isolated slab with 6 metal-atom layers built from bulk ferroelectric Pca21 HfO$_{2}$ in the (001) orientation, polar axis c, 1×2 cell, with 2 × (OH⁻ added on the positive face and H⁺ added on the negative face), doped with 1 Y for Hf and 1 interstitial H per 52 Å² cell, dopants in the outermost cation layer at the polarization's negative face by r²SCAN on r²SCAN+rVV10 geometries (remark: not checked against measurements) → solution energy (taking up bixbyite Y2O3 and H2O and giving off monoclinic HfO2) -1.701 eV per Y
isolated slab with 6 metal-atom layers built from bulk ferroelectric Pca21 Hf$_{0.5}$Zr$_{0.5}$O$_{2}$ in the (001) orientation, polar axis c, Hf and Zr in alternate planes, 1×2 cell, with 2 × (OH⁻ added on the positive face and H⁺ added on the negative face), doped with 2 Y for Hf and 1 O vacancy per 53 Å² cell, dopants in the outermost cation layer at the polarization's negative face by one-shot HSE06 on r²SCAN+rVV10 orbitals and geometries (remark: not checked against measurements) → E$_{sol}$ vs. Y$_{2}$O$_{3}$ (bixbyite, consumed) and HfO$_{2}$ (monoclinic, released) -0.371 eV per Y